Computed values

compound & symmetry & functional & remark & enthalpy of mixing ΔH_mix from the Pmmm end members YScN2 and YInN2 [meV/atom] \\
\hline
Y3Sc2InN6 & Pmm2 & LDA & doubtful: it includes the strain energy of another functional's geometry & 13.62 \\